crystal  space group  case  theory  Seebeck coefficient at 300 K and a carrier concentration of 1e+18 cm⁻³ [μV K⁻¹]  Seebeck coefficient at 300 K and a carrier concentration of 1e+19 cm⁻³ [μV K⁻¹]  Seebeck coefficient at 300 K and a carrier concentration of 1e+20 cm⁻³ [μV K⁻¹]  Seebeck coefficient at 300 K and a carrier concentration of 1e+21 cm⁻³ [μV K⁻¹]
Nb3S5  P1  electrons  HSE06 + spin-orbit coupling  19  14  -29  -34